compound & symmetry & case & functional & remark & result \\
\hline
Ra$_2$AuInO$_4$ & P4/mmm & lead atom occupying a gold lattice site, 1 out of 4 & r²SCAN & - & total magnetic moment per cell 1.001 μ_B; maximum local spin moment 0.227 μ_B \\
CsGaH$_4$ & Pnma & neutral native cesium interstitial, calculated in a cell of 48 atoms & DD-RSH-CAM & doubtful & total magnetic moment per cell 1 μ_B \\
Mn2Cl2BrI & Cm & neutral Cl vacancy (site 1 of 2), 24-atom cell & vdW-DF-cx & - & total magnetic moment per cell 0.945 μ_B; maximum local spin moment 4.496 μ_B \\
NbCo2 & Fd-3m & Na substituting for Nb, 1 in 8 & r²SCAN & doubtful & total magnetic moment per cell 26.34 μ_B \\
RuTlF$_6$ & R$\bar{3}$ & iridium atom occupying a ruthenium lattice site, 1 out of 4 & PBEsol & doubtful & total magnetic moment per cell 7 μ_B; maximum local spin moment 1.712 μ_B \\
Sr4Hf3TiO12 & P-1 & N substituting for O (site 5 of 6), 1 in 24 & PBEsol & - & total magnetic moment per cell 1 μ_B; maximum local spin moment 0.622 μ_B \\
NaO & Cmce & neutral Na vacancy, 32-atom cell & PBEsol & - & total magnetic moment per cell 0.984 μ_B; maximum local spin moment 0.107 μ_B \\
CsCaSbCl$_6$ & P312 & neutral chlorine vacancy, calculated in a cell of 27 atoms & PBEsol & - & total magnetic moment per cell 1 μ_B; maximum local spin moment 0.372 μ_B \\
Cs$_2$LuAgCl$_6$ & Fm$\bar{3}$m & neutral lutetium vacancy, calculated in a cell of 40 atoms & PBEsol & doubtful: the moment doesn't fit the electron count, so bands are partly filled on this k-mesh & total magnetic moment per cell 0.829 μ_B; maximum local spin moment 0.096 μ_B \\
La$_2$Cl$_5$At & Pm & neutral chlorine vacancy (site 5 of 5), calculated in a cell of 32 atoms & HSE06 & - & total magnetic moment per cell 1 μ_B; maximum local spin moment 0.172 μ_B \\
ScMnAsO & P4/nmm & hafnium atom occupying a scandium lattice site, 1 out of 8 & r²SCAN & doubtful & total magnetic moment per cell 15.6 μ_B \\
β-Sr$_2$SiO$_4$ & P2$_1$/c & iridium atom occupying a silicon lattice site, 1 out of 4 & r²SCAN+rVV10 & - & total magnetic moment per cell 3 μ_B \\
Al$_8$PAs$_5$Sb$_2$ & Cm & neutral aluminum vacancy (site 1 of 8), calculated in a cell of 32 atoms & LDA & doubtful & total magnetic moment per cell 0.235 μ_B; maximum local spin moment 0.023 μ_B \\
Li$_3$H$_3$N$_2$ & Pm & neutral hydrogen vacancy (site 1 of 2), calculated in a cell of 32 atoms & LDA & - & total magnetic moment per cell 1 μ_B; maximum local spin moment 0.630 μ_B \\
Fe2O3 & R-3c & F substituting for O, 4.17% F & LDA & doubtful: the cells may be in different spin or electronic states, so their differences needn't come from the stated change & total magnetic moment per cell 58.09 μ_B \\
CrPd$_{14}$Te & P4/mmm & neutral palladium vacancy (site 4 of 5), calculated in a cell of 32 atoms & PBEsol & doubtful & total magnetic moment per cell 5.139 μ_B \\
PbSe2 & I4/mcm & Mn substituting for Pb, 1 in 8 & LDA & - & total magnetic moment per cell 5 μ_B; maximum local spin moment 4.178 μ_B \\
Cs$_2$U$_2$O$_7$ & C2/m & barium atom occupying a cesium lattice site, with 25% barium & MS0 & - & total magnetic moment per cell 1 μ_B; maximum local spin moment 0.353 μ_B \\
LN-type ZnSnO$_3$ & - & rhenium atom occupying a tin lattice site, 1 out of 8 & TASK & - & total magnetic moment per cell 3 μ_B; maximum local spin moment 2.721 μ_B \\
Zn2SiO4-V & Imma & Ag substituting for Zn (site 2 of 3), 1 in 8 & PBEsol & - & total magnetic moment per cell 1 μ_B; maximum local spin moment 0.435 μ_B \\
CdZn$_6$S$_7$ & C2 & neutral zinc vacancy (site 3 of 3), calculated in a cell of 28 atoms & r²SCAN+D3(BJ)-ATM & doubtful: the moment doesn't fit the electron count, so bands are partly filled on this k-mesh & total magnetic moment per cell 1.355 μ_B; maximum local spin moment 0.204 μ_B \\
MgBi$_2$O$_6$ & P4$_2$/mnm & manganese atom occupying a bismuth lattice site, 1 out of 8 & PBEsol & - & total magnetic moment per cell 1.926 μ_B; maximum local spin moment 1.747 μ_B \\
ScAlN$_2$ & Pmc2$_1$ & neutral nitrogen vacancy (4-fold site), calculated in a cell of 32 atoms & AK13 & - & total magnetic moment per cell 1.001 μ_B; maximum local spin moment 0.223 μ_B \\
Sr4RuFe3O12 & P4/mmm & neutral O vacancy (site 4 of 4), 40-atom cell & PBEsol & doubtful: the cells may be in different spin or electronic states, so their differences needn't come from the stated change & total magnetic moment per cell 21.47 μ_B \\
SrTiO$_3$ & R$\bar{3}$c & neutral oxygen vacancy, calculated in a cell of 40 atoms & r²SCAN-L & doubtful: the moment doesn't fit the electron count, so bands are partly filled on this k-mesh & total magnetic moment per cell 1.251 μ_B; maximum local spin moment 0.206 μ_B \\
KSnH & P$\bar{1}$ & indium atom occupying a tin lattice site, 1 out of 12 & vdW-DF-cx & - & total magnetic moment per cell 1 μ_B; maximum local spin moment 0.301 μ_B \\
Li$_2$SnGeS$_4$ & Cm & antimony atom occupying a germanium lattice site, 1 out of 4 & LDA & - & total magnetic moment per cell 0.999 μ_B; maximum local spin moment 0.142 μ_B \\
MgHgZnSe3 & P3m1 & Tl substituting for Hg, 1 in 4 & MVS & doubtful: the moment doesn't fit the electron count, so bands are partly filled on this k-mesh & total magnetic moment per cell 0.777 μ_B; maximum local spin moment 0.229 μ_B \\
Zr$_2$TiGeO$_8$ & C222 & neutral native titanium interstitial, calculated in a cell of 48 atoms & DD-r²SCANH & - & total magnetic moment per cell 2 μ_B \\
TaMoReS6 & - & neutral Mo-on-S antisite (next to 1 Re and 2 Ta) in a sheet, 27-atom cell & PBEsol & - & total magnetic moment per cell 2 μ_B; maximum local spin moment 1.422 μ_B \\
Mg$_3$Nb$_6$O$_{11}$ & P$\bar{3}$m1 & copper atom occupying a magnesium lattice site (4-fold site), 1 out of 6 & optB88-vdW & doubtful & total magnetic moment per cell 0.014 μ_B; maximum local spin moment 0.003 μ_B \\
Ba$_3$Ga$_3$Si$_2$TaO$_{14}$ & P321 & germanium atom occupying a gallium lattice site, 1 out of 6 & LDA & - & total magnetic moment per cell 0.999 μ_B; maximum local spin moment 0.329 μ_B \\